DFT results

Compound  Space group  Method  Result
MgCdTe2  Amm2  r²SCAN+rVV10  elastic constant C11 55.2 GPa; elastic constant C12 12.9 GPa; elastic constant C13 21.9 GPa; elastic constant C22 34.6 GPa; elastic constant C23 16.4 GPa; elastic constant C33 27.2 GPa
Li2USnSe4  P2/m  r²SCAN shifted to the HSE06 gap  n(0) 2.85; ε∞ 8.10; real refractive index (589 nm) 3.18; long-wavelength birefringence 0.333; Δn at 589 nm 0.920; direct absorption onset at α = 1 μm⁻¹ 1.63 eV
Cm3NbO7  Cmcm  r²SCAN shifted to the HSE06 gap  direct absorption onset at α = 1 μm⁻¹ 3.77 eV; calculated energy difference ΔE (absorption onset minus band gap) 0.06 eV; direct absorption onset at α = 10 μm⁻¹ 4.33 eV; direct absorption coefficient at 589 nm 0.00 per μm; η_max of an ideal 0.5 μm thick solar cell (direct transitions only) 0.3 %
Pd7Ga3  C2/m  r2SCAN  palladium 4d density of states at the Fermi energy per eV per palladium atom 0.20; gallium 4s density of states at the Fermi energy per eV per gallium atom 0.068; gallium 4p density of states at the Fermi energy per eV per gallium atom 0.27
CaTiN2  Pna21  HSE06  calculated smallest direct gap 3.16 eV; calculated fundamental gap including spin–orbit effects 3.10 eV
Ba2GaTe4  P21/m  HSE06  calculated energy band gap 0.00 eV
Sr2CaAgN  P4/mmm  r²SCAN+rVV10  plasma frequency ωp 3.35 eV; Fermi-surface rms average of vF 4.59 ×10⁵ m/s; resistivity–mean free path product (ρλ) 21.9 ×10⁻¹⁶ Ω m²; ωp,min 3.22 eV; largest principal value of ωp 3.41 eV; ρλ product along the best axis 21.6 ×10⁻¹⁶ Ω m²
TaSe5  Cmcm  HSE06  calculated fundamental gap including spin–orbit effects 0.00 eV